DFT results

| Crystal | Space group | Theory | Mean separation ⟨d⟩ between silver and its 6 closest neighbors [angstrom] |
|---|---|---|---|
| AgInBr4 | P21/c | r2SCAN | 2.868 |